Calculated properties

r²SCAN predicts that an In atom (bonded to 4 O; 3.96 Å from the defect) at an O vacancy holding one H (charge -1; as H on metal; the missing O was bonded to 2 Ga and 1 Zn; nearest metals Zn at 1.5 Å, Ga at 1.7 Å, Ga at 2.1 Å, In at 3.3 Å and In at 3.8 Å) in InGaZnO₄ (amorphous, low density, 5.24 g/cm³) (remark: not checked against measurements; a learned potential made the glass; metals trap two of the electrons, and in HSE06 such forms are almost never as stable as charge +1; without the cell's charged background, about 0.2 eV higher per unit of positive charge; with the core hole its sign may differ) has an initial-state In 1s binding-energy shift (relative to its element's mean in the defect-free film) of 0.30 eV and an initial-state In 1s binding-energy shift (relative to the same atom without the defect) of -0.02 eV.